Within r2SCAN+rVV10, Co substituting for Pd (site 4 of 5) in ScZr3Pd12 in P4/mmm (1 in 24) is found to have a ΔE_sub of 1.6 eV.
Zn6TiZr5 in Cmmm, No. 65 was studied in DFT-HSE06, where its calculated Eg equals 0.0 eV.
Within DFT-PBEsol, a neutral nickel monovacancy (V_Ni) (14-fold site) in Ni8Co4Y in C2/m, No. 12 (cell size N_atoms = 26) is found to have a N(E) within ~0.4 eV of EF of 1.384 states/eV per atom, a spin polarization around the Fermi energy of -62.00 %, a total spin moment per cell of 19.93 Bohr magnetons and a largest local magnetic moment (spin contribution) of 1.652 Bohr magnetons.
Within DFT-HSE06, PtSr2I(0 1 0) surface in P2_1/m, No. 11 (8.9 Å thin film) is found to have a N(E) within ~0.2 eV of EF of 0.293 states/eV per atom.